DFT results

| formula | case | method | Q_Bader(Tm), mean [e] | Q_Bader(Hf), mean [e] | Q_Bader(Zr), mean [e] | Q_Bader(O), mean [e] |
|---|---|---|---|---|---|---|
| tetragonal (P42/nmc) Hf0.5Zr0.5O2:Tm with Tm at a cation-site fraction of 12.5% and compensating V_O at an O-site fraction of 3.12% | stress-free, one quasi-random Hf14Zr14Tm4O62 cell | r2SCAN+rVV10 | 2.23 | 2.74 | 2.69 | -1.37 |